formula; space group; system; theory; result; experiment
AgAl2CuIr2; P4mm; -; PBEsol; "density 12.13 g/cm^3; mean nearest-neighbor separation 2.589 angstrom; a-axis length 2.968 angstrom; unit-cell parameter c 18.95 angstrom; mean distance d_avg of the 14 nearest atoms from the Ag site 2.875 angstrom"; -
Ga2InLu2N5; I4mm; -; r2SCAN; "density 9.401 g/cm^3; mean nearest-neighbor separation 2.099 angstrom; a-axis length 3.290 angstrom; unit-cell parameter c 22.01 angstrom; mean distance d_avg of the 6 nearest atoms from the Lu site 2.332 angstrom"; -
ZrNbGa4; P6/mmm; -; r2SCAN; "density 7.679 g/cm^3; mean nearest-neighbor separation 2.678 angstrom; a-axis length 4.416 angstrom; unit-cell parameter c 5.928 angstrom; mean distance d_avg of the 14 nearest atoms from the Nb site 2.915 angstrom"; -
Ag2GeS3SeSr; P21; -; HSE06; "density 4.822 g/cm^3; mean nearest-neighbor separation 2.413 angstrom; a-axis length 7.132 angstrom; lattice parameter b 6.854 angstrom; unit-cell parameter c 7.765 angstrom; β (conventional cell) 90.83 degrees"; -
AlMnRuZr; F-43m; -0.8% uniaxial strain along [001]; PBEsol; "density 7.735 g/cm^3; mean nearest-neighbor separation 2.674 angstrom; d_min(Al–first shell) 2.674 angstrom; longest Al–neighbour distance in the first coordination sphere 2.674 angstrom; average strain perpendicular to the loading direction 0.275 %"; -
S3Ta; P21/m; -; r²SCAN+D3(BJ); "density 6.412 g/cm^3; mean nearest-neighbor separation 2.461 angstrom; a-axis length 4.926 angstrom; lattice parameter b 3.337 angstrom; unit-cell parameter c 8.814 angstrom; β (conventional cell) 97.86 degrees"; S3Ta (phase not stated): density 5.959 g/cm³ (x-ray)
Ta8Nb2Pt; C2/m; -; r2SCAN; "density 15.58 g/cm^3; mean nearest-neighbor separation 2.833 angstrom; a-axis length 16.61 angstrom; lattice parameter b 3.329 angstrom; unit-cell parameter c 7.303 angstrom; β (conventional cell) 105.2 degrees"; -
CuIr2Zr3; P4/mmm; -; r2SCAN; "density 11.31 g/cm^3; mean nearest-neighbor separation 2.842 angstrom; a-axis length 3.321 angstrom; unit-cell parameter c 9.608 angstrom; mean distance d_avg of the 14 nearest atoms from the Ir site 3.032 angstrom"; -
ordered PbZnS0.5Se1.5; R3m; -; r2SCAN; "density 5.929 g/cm^3; mean nearest-neighbor separation 2.583 angstrom; a-axis length 4.020 angstrom; unit-cell parameter c 48.88 angstrom; mean distance d_avg of the 4 nearest atoms from the Pb site 2.953 angstrom"; -
AlIn6La8Tl; Fmm2; -; PBEsol; "density 6.741 g/cm^3; mean nearest-neighbor separation 3.093 angstrom; a-axis length 8.981 angstrom; lattice parameter b 9.398 angstrom; unit-cell parameter c 23.72 angstrom; mean distance d_avg of the 2 nearest atoms from the In site 2.888 angstrom"; -
K2SF2Cl4; I4/mmm; -; HSE06; "density 2.218 g/cm^3; mean nearest-neighbor separation 2.369 angstrom; a-axis length 6.942 angstrom; unit-cell parameter c 9.012 angstrom; mean distance d_avg of the 2 nearest atoms from the S site 1.773 angstrom"; -
C18H8N4Se2; C2/m; at 1 GPa; r²SCAN+D3(BJ); "density 2.305 g/cm^3; mean nearest-neighbor separation 1.255 angstrom; first-shell ⟨d⟩ at the Se site 1.869 angstrom"; -